Simulation summary

formula & space group & case & method & remark & result \\
\hline
the reaction NH3* → NH2* + H* on Rh(111) precovered with 1.9 (EtCp) per nm² & - & 1.57 nm² cell & r2SCAN+rVV10//rev-vdW-DF2 & not checked against measurements; the slab's lower magnetic state isn't used & ΔE of reaction with adsorbates at infinite separation -0.08 eV \\
rock-salt TaC & Fm-3m & B migration by the vacancy mechanism, path: the lowest for long-range travel, on C's site, paired with a vacancy of C & RPBE & a rival form or path lies close; not checked against measurements & migration volume (positive if pressure raises the barrier) 4.3 Å³; dE_m/dε for in-plane biaxial strain, (001) plane (ε > 0 in tension, min. over orientations) -208 meV/%; biaxial strain sensitivity of the activation energy for migration, (001) plane, tension positive, signed maximum over orientations -64 meV/%; minimum strain derivative of the migration barrier over orientations, uniaxial stress along [100] (tensile strain positive) -122 meV/%; maximum strain derivative of the migration barrier over orientations, uniaxial stress along [100] (tensile strain positive) 0 meV/% \\